Q: What does r²SCAN give for the (10-2) surface of Na2CuF4 [P21/c] (ending in Na over F)?
A: The on-site magnetic moment μ of the outermost Cu atoms is 0.75 Bohr magnetons.

Task: estimate the r²SCAN result for a (11-1) slab of M-type gadolinium orthotantalate (top layer O, then Gd).
Answer: on-site magnetic moment μ of the outermost Gd atoms 6.80 Bohr magnetons